Computed values

- YCoMn [Pmma]: hybrid DFT (HSE06) (remark: doubtful: a missing or small moment may come from starting with too little spin, or none) ΔEf 0.9 eV per atom
- PtCo₃Al₄ [P4/mmm, No. 123]: BLYP (remark: doubtful: it includes the strain energy of another functional's geometry) ΔEf -0.6 eV per atom
- Cu₂CdSnTe₄ [Pmm2, No. 25]: DFT (PBEsol) ΔEf -0.2 eV per atom
- Hf₃S₂Se₂Te₂ [P3m1, No. 156]: DFT (r2SCAN) (remark: doubtful: it includes the strain energy of another functional's geometry) ΔEf -1.4 eV per atom
- Na₃Cu₃As₂Se₂S₆ [P1, No. 1]: MACE-MPA-0 (machine-learned potential) ΔEf -0.5 eV per atom
- ScAuIn₅ [P4/mmm, No. 123]: PET-OMAD-S (machine-learned potential) ΔEf -0.2 eV per atom
- double perovskite barium erbium niobate: DFT (PBEsol) ΔEf -3.2 eV per atom
- ordered Nb₀.₈Ta₀.₂W [P4/mmm, No. 123]: PET-OMat-S (machine-learned potential) ΔEf 0.0 eV per atom
- AgCo4Ni3 [C2/m]: DFT (PBEsol) ΔEf 0.2 eV per atom
- V₂MoO₈ [C2/m, No. 12]: LAK (remark: doubtful: it includes the strain energy of another functional's geometry) ΔEf -2.3 eV per atom
- cadmium zirconate [R-3c, No. 167]: DFT-LDA (remark: doubtful: it includes the strain energy of another functional's geometry) ΔEf -2.8 eV per atom
- Hg₂SnGeSb₃P [P1, No. 1]: PET-MAD-S 1.6 (machine-learned potential) ΔEf 0.1 eV per atom
- C₅H₄N₂S₂ [P2₁/m, No. 11]: PBEsol+D3(BJ) (remark: doubtful: it includes the strain energy of another functional's geometry) ΔEf 0.0 eV per atom
- PdCu₂Si [I4/mmm, No. 139]: PET-OMat-S (machine-learned potential) ΔEf -0.2 eV per atom
- VMo₃S₇Te [P3m1, No. 156]: r²SCAN+D3(BJ) ΔEf -0.9 eV per atom
- Zr₈C₄O [P-4m2, No. 115]: DFT (PBEsol) ΔEf -1.0 eV per atom
- SrTiN₂O₈ [C2/c, No. 15]: DFT (r2SCAN) ΔEf -1.3 eV per atom
- SnTeSe₄ [C2/m, No. 12]: DFT-LDA (remark: doubtful: it relaxed to a cell whose proportions differ from the given one's by over 8%) ΔEf -0.2 eV per atom
- TaCo₇ [Fm-3m, No. 225]: DFT (r2SCAN) ΔEf 0.0 eV per atom
- Ba₂MgAg₃Sn₄ [P-4m2, No. 115]: BEEF-vdW ΔEf -0.4 eV per atom
- Ti₃ZrC₃ [Cmcm, No. 63]: DFT-LDA (remark: doubtful: it includes the strain energy of another functional's geometry) ΔEf -0.8 eV per atom
- B2 lanthanum monobismuthide: MS0 ΔEf -0.9 eV per atom [experimental value: LaBi (NaCl type, Fm-3m): formation enthalpy = -53 kcal/mol]
- CH7N7O4 [Pc]: rVV10 ΔEf -0.2 eV per atom
- Lu₂Os₂O₇ [Fd-3m, No. 227]: DFT (r2SCAN) (remark: doubtful: two programs disagree under PBEsol) ΔEf -2.3 eV per atom
- TiTa₄Co₅ [P4/mmm, No. 123]: DFT-LDA (remark: doubtful: it includes the strain energy of another functional's geometry) ΔEf -0.2 eV per atom
- CoAu₂In₂ [P-3m1, No. 164]: DFT (r2SCAN) ΔEf 0.0 eV per atom
- Ba₂IrO₆ [Fm-3m, No. 225]: MACE-MPA-0 (machine-learned potential) ΔEf -1.7 eV per atom
- YAlN₂ [C2/m, No. 12]: DFT (r2SCAN) ΔEf -1.5 eV per atom
- UO₂H₂ [R-3m, No. 166]: rVV10 ΔEf -1.6 eV per atom
- NbWMn₂ [Pm-3m, No. 221]: DFT (r2SCAN) ΔEf 0.1 eV per atom
- Y₃Pt₂In₃ [P-62m, No. 189]: SevenNet-0 (machine-learned potential) ΔEf -0.9 eV per atom
- HgGeH₆ [Fm-3m, No. 225]: RPA@r²SCAN (remark: doubtful: it includes the strain energy of another functional's geometry) ΔEf 0.6 eV per atom